DFT results

* Ba2Al7Ge (P-4m2): AM05 density of states within about 0.2 eV of the Fermi level 0.233 states/eV per atom